We ran hybrid DFT (HSE06) on ZnCdSbN3 (Cm, No. 8) and found that its calculated E_gap is 1.0 eV.